Simulation summary

- BP with Be impurities at 10^17 cm⁻³, grown at 1100 °C under conditions corresponding to 0.5 on a scale from anion-poor (0) to anion-rich (1): r²SCAN log10 of the holes per cm³ 16.94, acceptor level 0.0727 eV, supersaturation -0.720 eV
- Cu2LaB2C (#139), (112) surface plane: r2SCAN meta-GGA work function 3.38 eV
- Cd2(PO4)(OH) (P-1): r²SCAN+rVV10 volume 12.7 Å³ per atom
- Au overlayer on Pd(111) (−1% applied strain): PBE d-band centre -3.42 eV, lowest exchange energy with the second layer 0.20 eV, overpotential of oxygen reduction 0.883 V, dissolution potential 1.61 V